Calculated properties

Within DFT (PBEsol), the (20-21) surface of Ru (space group P63/mmc) (unreconstructed, terrace ending in a close pair of planes, vicinal to (10-11), lowest-energy edge termination in PBEsol, whose least coordinated atom is Ru with 8 neighbours) (remark: not checked against measurements) is found to have a work function of 4.97 eV. Measurements on Ru (hcp, P63/mmc) find a work function of 4.71 eV (298 K).